1. Ruddlesden-Popper-type Sr2ZrO4, stress-free, space group P42/ncm: r2SCAN+rVV10 (remark: not checked against measurements) average length of the bonds to strontium 2.614 Å, shortest Sr–X bond (X = any bonded atom) 2.400 Å, effective coordination number of Sr 6.3, maximum displacement of strontium atoms from their ideal sites 0.14 Å, average length of the bonds to zirconium 2.090 Å, shortest Zr–X bond (X = any bonded atom) 2.070 Å